First-principles data

With r2SCAN+rVV10 on r2SCAN geometries, we obtain for the recoil ejection of H from the surface of Si(100)-(2×1), with one H on each dimer atom, then modified (added HF: 2.5 per nm²) (kick along the outward normal to the H atom, which has 1 H-Si bond to the surface and lies 0.31 Å below the highest atom, 1.18 nm² cell at 0 K) (remark: the same calculation in r2SCAN missed its lab check on differences between elements' cohesive energies) an energy to remove a neutral H atom to infinity without relaxation of 3.53 eV.